Crystal & Space group & System & Functional & Result \\
\hline
CoAuIn$_2$ & Cmmm & +1% biaxial strain parallel to (100) & PBE & E$_{strained}$ − E$_{unstrained}$ 1.395 meV per atom; average in-plane stress (tensile positive) 1.173 GPa \\
hexagonal-diamond Ge & P6$_3$/mmc & +2.4% biaxial strain parallel to (0001) & Tersoff (force field) & E$_{strained}$ − E$_{unstrained}$ 14.26 meV per atom; average in-plane stress (tensile positive) 4.032 GPa \\
rutile TiO$_2$ & - & uniaxially strained by -1% along [001] & GFN1-xTB (tight binding) & E$_{strained}$ − E$_{unstrained}$ 0.755 meV per atom; uniaxial stress (tension positive) -2.636 GPa \\
Ti$_3$MoSi$_2$C$_6$ & C2 & ε$_{biax}$ = +2% in the (001) plane, all other strains zero & SevenNet-0 (machine-learned potential) & E$_{strained}$ − E$_{unstrained}$ 10.75 meV per atom; average in-plane stress (tensile positive) 6.810 GPa \\